monoclinic hafnium(IV) oxide, gold at an interstitial site, minimum-energy configuration at every charge state / DD-r2SCAN (remark: a doubtful state; not checked against measurements) / E(-/+) - E_VBM 4.27 eV / pressure derivative of the (+1/-1) level position above the valence-band maximum 7 meV/GPa / shift per unit pressure of the (+1/-1) trap depth measured from the conduction band edge, EC − ET 1 meV/GPa